Calculated properties

| Crystal | Space group | Method | θ$_D$ from elastic constants [K] |
|---|---|---|---|
| HfZr5N6 | P-62m | PET-OMat-S (machine-learned potential) | 524.4 |